Simulation summary

Calculations on the etch step (*O)SiCl3 + HCl(g) → *OH + SiCl4(g) (HCl breaking the last Si-O back bond; once the site has reacted with 2 HCl) on a-SiO2 with 4.1 surface OH sites per nm² (at the Si that starts bonded to O at 1.61, Cl at 2.01, Cl at 2.03 and Cl at 2.04 Å, whose 1.61 Å bond breaks, 1.45 nm² cell) with rev-vdW-DF2//r2SCAN+rVV10 (remark: not checked against measurements; one patch of a glass that a learned potential made; one site of one small amorphous model; the surface is metastable, as it has a lower form) yield an adsorption energy before reaction (negative if bound) of -0.27 eV and a reaction energy (from the separated reactants to the separated products) of 0.19 eV.